Calculated properties

Within DFT (r2SCAN), AsPO5 [P212121] (at 600 K) is found to have a lattice thermal conductivity (a) of 7.0 W/(m K), a lattice thermal conductivity (b) of 2.6 W/(m K) and a lattice thermal conductivity (c) of 3.7 W/(m K). NiGaS$_2$ [No. 24] (for T = 300 K) was studied in DFT (r2SCAN), where its lattice thermal conductivity (a) equals 4.0 W/(m K), its lattice thermal conductivity (b) equals 3.6 W/(m K) and its lattice thermal conductivity (c) equals 3.8 W/(m K). Within r²SCAN+U, MgFeGe$_2$O$_6$ [No. 15] (for T = 300 K) is found to have a lattice thermal conductivity of 10 W/(m K), an isotopically pure lattice thermal conductivity of 10 W/(m K), a lattice thermal conductivity in 100 nm grains of 6.0 W/(m K), a lattice thermal diffusivity of 3.8 mm²/s, an isochoric heat capacity of 2.72 MJ/(m³ K) and a heat capacity weighted anharmonic linewidth percent of frequency of 1.4. MnZrS$_3$ [No. 11] (for T = 300 K) was studied in DFT (r2SCAN), where its lattice thermal conductivity equals 3.9 W/(m K), its isotopically pure lattice thermal conductivity equals 4.0 W/(m K), its lattice thermal conductivity in 100 nm grains equals 2.8 W/(m K), its lattice thermal diffusivity equals 2.0 mm²/s, its isochoric heat capacity equals 2.00 MJ/(m³ K) and its heat capacity weighted anharmonic linewidth percent of frequency equals 2.2.